Crystal; System; Functional; Remark; ΔE_vac relative to the adsorbate-free surface [eV]
amorphous HfO2 with 6.7 OH per nm²; intact adsorbed thiophene, coverage 0.84 per nm²; r²SCAN on r²SCAN+rVV10 geometries; one small patch, and a learned potential made the glass; -0.05
silylated SiO2 (α-cristobalite, (101) face) with 2.4 –OSi(CH₃)₃ and 2.4 residual OH per nm²; intact adsorbed 1,3-dimethylimidazol-2-ylidene, coverage 0.61 per nm²; r²SCAN on r²SCAN+rVV10 geometries; one of several forms of this termination; -0.66